Calculations on Co3O4 (Fd-3m) with rev-vdW-DF2 yield an energy of formation of -1.17 eV per atom. As measured, it has a formation enthalpy of -891 kJ/mol (298 K).